A Cr$_{Mg}$ center in ordered MgTe$_{0.5}$Se$_{0.5}$ (space group Cm, monoclinic) (Wyckoff site 2a, x = 0.23, y = 0, z = 0.74) was studied in HSE06 hybrid DFT, where its ε(+/0) − E$_{v}$ equals 0.44 eV, its E$_{c}$ − ε(+/0) equals 2.57 eV, its ε(0/-) − E$_{v}$ equals 2.13 eV and its E$_{c}$ − ε(0/-) equals 0.88 eV.
Within HSE06 hybrid DFT, a F$_{S}$ center in BiAgCa$_{2}$S$_{4}$ (space group Fmm2, orthorhombic) (Wyckoff position 8c at (0, 0.25, 0.47)) is found to have an ε(+/0) − E$_{v}$ of 1.31 eV and an E$_{c}$ − ε(+/0) of 0.00 eV.